{"compound": "Na2Ni(C5O5)2·6H2O", "space_group": "P-1", "method": "r²SCAN+U+rVV10", "other spins edge below the valence band top [eV]": 0.04, "other spins edge above the conduction band bottom [eV]": 0.01}
{"compound": "Pm3FeO6", "space_group": "Cmc21", "method": "r²SCAN+U", "other spins edge below the valence band top [eV]": 0.24, "other spins edge above the conduction band bottom [eV]": 1.25}
{"compound": "monoclinic VC2O6", "space_group": "C2/c, monoclinic", "method": "r²SCAN+U", "other spins edge below the valence band top [eV]": 0.76, "other spins edge above the conduction band bottom [eV]": 0.71}
{"compound": "rhombohedral NiFe3Sn2P6O24", "space_group": "R3, rhombohedral", "method": "r²SCAN+U", "other spins edge below the valence band top [eV]": 1.64, "other spins edge above the conduction band bottom [eV]": 0.18}